DFT results

Sr4Sn11MoO16 (P1, No. 1) by DFT (r2SCAN) -> magnetic moment 0.12 μB per atom
ScWSi (P-62m, No. 189) by DFT (LDA) -> volume 15.9 Å³ per atom
Ba2MnZn2As2O2(105) surface (I4/mmm, No. 139) by DFT (r2SCAN) -> surface energy 0.67 J/m²
Cd2Zn2Te3Se (C2), interstitial Si by r2SCAN+rVV10 -> binding energy of one added Si atom -3.15 eV, volume that one added Si atom takes up 30.5 Å³, change of the cell's net moment with one Si atom added 0.00 μB
AgSc16W15N48 (P1, No. 1) by DFT (r2SCAN) (remark: the magnetic order is undecided) -> largest atomic moment 0.61 μB, magnetisation 0.01 T, lead of parallel spins over the best other order 0.0 meV per magnetic atom
TiSn3O8 (Immm, No. 71) by the study of doping limits (r2SCAN, against HSE06's band edges) -> n-type doping limit below the conduction-band bottom -0.71 eV, p-type doping limit above the valence-band top 0.91 eV, lower doping limit -0.71 eV
Zn2Ga (I4/mmm, No. 139) by r2SCAN+rVV10 -> density 7.07 g/cm³, energy above competing phases 60 meV/atom, cohesive energy 2.07 eV/atom, states at Fermi level 0.22 per eV per atom
Bi2Se2S (R-3m) by vdW-DF3-opt2 -> magnetic moment 0.00 μB per atom
Li2AgIn (F-43m, No. 216), neutral indium-site vacancy by DFT (r2SCAN) -> change of the net moment by a vacancy 0.00 μB
BaInAlTe4(001) surface (P4/nbm, No. 125), slab: large by the study of adsorption in HSE06+D4 (starting from r2SCAN's structures) -> adsorption energy of H by HSE06+D4 0.03 eV
BeZnGe2As4 (I-42m), interstitial Be by the study of a defect (r2SCAN, against HSE06's band edges) -> defect's formation energy in mid-gap, under the growth that favours it 1.71 eV, interstitial's formation energy in mid-gap, from its element 1.56 eV
ordered ZnTe0.5Se0.5(11-20) surface (R3m, No. 160) by RPBE (remark: relaxed again to a volume 11% larger than its try's) -> adsorption energy of H by RPBE 1.59 eV
Ca2MnPd7P3 (I-4m2, No. 119) by DFT (r2SCAN) (remark: the magnetic order is undecided) -> magnetic moment 0.00 μB per atom
Ti8Pb (I4/mmm, No. 139) by DFT (r2SCAN) -> formation energy -0.04 eV per atom
GaSb (gallium(III) antimonide) by HSE06 with spin-orbit coupling -> calculated band gap 0.63 eV; vs observed: band gap = 0.72 eV (cubic, 300 K)
ZrSnO4 (Cmmm) by DFT (r2SCAN) -> depth of the self-trapped hole's level 1.45 eV, hole self-trapping energy 0.34 eV, depth of the level of a hole self-trapped on O 1.45 eV
PdAu7 (Fm-3m), (331) surface by r2SCAN+rVV10 -> surface energy 1.51 J/m²
Sc4Te2Se (R-3m), (10-14) surface by DFT (r2SCAN) -> surface energy 0.58 J/m²
ordered Ba0.5Sr0.5NbO3 (Fm-3m, No. 225) by DFT (r2SCAN) -> bulk modulus 188 GPa
Ta5Au (Cmmm, No. 65), dilute solid solution of tungsten by DFT (r2SCAN) -> heat of solution of W -0.65 eV, heat of solution of W at saturation -0.45 eV, change of volume by one atom of W -1.0 Å³
GaTaF6 (Fm-3m, No. 225) by DFT (r2SCAN) -> density 3.26 g/cm³, energy above competing phases 50 meV/atom, cohesive energy 5.04 eV/atom
Sr6SnO8 (Fm-3m, No. 225) by r2SCANh -> formation energy -2.78 eV per atom
LaTa2Sb(PO4)4(SO4)2 (P1, No. 1) by hybrid DFT (HSE06) -> formation energy -2.28 eV per atom
Ba(ClO3)2·H2O (C2/c, No. 15) by hybrid DFT (HSE06) -> calculated band gap 7.07 eV